Ca₂SbS in R3̄m | r²SCAN+rVV10 | reflectance (450 nm): 16 % | reflectance (550 nm): 31 % | reflectance (633 nm): 53 % | reflectance (650 nm): 54 %
MgRhIn₂ in Cmcm | r2SCAN | reflectance (450 nm): 49 % | reflectance (550 nm): 51 % | reflectance (633 nm): 58 % | reflectance (650 nm): 59 %
Sc2CuAs in P21/m | r2SCAN | reflectance (450 nm): 43 % | reflectance (550 nm): 35 % | reflectance (633 nm): 38 % | reflectance (650 nm): 40 %
Sr₂Cu₄Ge₃Sb in P4̄m2 | r2SCAN | reflectance (450 nm): 32 % | reflectance (550 nm): 46 % | reflectance (633 nm): 57 % | reflectance (650 nm): 59 %
FePd₃Cu₂ in P4/mmm | r2SCAN | reflectance (450 nm): 60 % | reflectance (550 nm): 65 % | reflectance (633 nm): 67 % | reflectance (650 nm): 68 %
AuSb3 in Cmmm | r²SCAN+rVV10 | reflectance (450 nm): 88 % | reflectance (550 nm): 89 % | reflectance (633 nm): 89 % | reflectance (650 nm): 89 %
Y₂Ni₃Ga in P6₃/mmc | r2SCAN | reflectance (450 nm): 55 % | reflectance (550 nm): 61 % | reflectance (633 nm): 59 % | reflectance (650 nm): 59 %
La₃Pd₂CuIn₃ in P6̄2m | r2SCAN | reflectance (450 nm): 48 % | reflectance (550 nm): 57 % | reflectance (633 nm): 55 % | reflectance (650 nm): 55 %
Mg₂RhAu₄ in I4/mmm | r2SCAN | reflectance (450 nm): 58 % | reflectance (550 nm): 52 % | reflectance (633 nm): 60 % | reflectance (650 nm): 61 %
KNaAsSe₃ in Cmcm | r²SCAN+rVV10 | reflectance (450 nm): 17 % | reflectance (550 nm): 17 % | reflectance (633 nm): 17 % | reflectance (650 nm): 17 %
In₅Ga₂ in P4/mbm | r2SCAN | reflectance (450 nm): 92 % | reflectance (550 nm): 92 % | reflectance (633 nm): 92 % | reflectance (650 nm): 92 %
BaMg2Ge in P4/nmm | r2SCAN | reflectance (450 nm): 52 % | reflectance (550 nm): 51 % | reflectance (633 nm): 47 % | reflectance (650 nm): 47 %